DFT results

At the optB88-vdW level, Ca<sub>2</sub>ScIn<sub>9</sub> in I4/mmm shows a theoretical band gap of 0.00 eV.